We ran SevenNet-l3i5 (machine-learned potential) on tetragonal Sc₃CuAl₂ (space group No. 123) and found that its VRH shear modulus G is 24.95 GPa, its modulus of elasticity (Hill average) is 68.09 GPa, its elastic stiffness c11 is 115.3 GPa, its elastic stiffness c12 is 61.42 GPa, its elastic stiffness c13 is 78.90 GPa and its elastic stiffness c33 is 87.10 GPa.

When trigonal BaLaIr (space group No. 156) is calculated with PBEsol, the intrinsic resistivity at 300 K is 31.5 μΩ-cm.

When trigonal BaMg₅P₄ (space group No. 164) is calculated with optB88-vdW, the cell volume per atom is 22.6 Å3/atom.

When tetragonal Y₃Ru₂In (space group No. 123) (-1% (110) biaxial strain) is calculated with r2SCAN, the N(E) within ~0.2 eV of E_F is 0.501 states/eV per atom, the energy relative to the unstrained structure is 1.916 meV atom⁻¹ and the average in-plane stress (tensile positive) is -1.442 GPa.

We ran HISS on HfZrZnGa (space group F222) and found that its calculated band gap is 0.00 eV.

When orthorhombic ordered Ba₀.₅Ca₀.₅PdO₃ (space group No. 38) is calculated with WC, the calculated E_g^dir is 0.561 eV.

We ran r2SCAN on tetragonal K₂CdSiTe₄ (space group No. 121) and found that its static dielectric constant κ is 9.6.

When GaAlSb2 (space group Pmm2) is calculated with PBEsol (remark: doubtful), the static dielectric constant κ is 17.1.